1. Cs4Be2TeS3 [Pmc21]: HSEsol net magnetization 0.00 μB/atom
2. CuMo2O7 [P-1]: r2SCAN net magnetization 0.00 μB/atom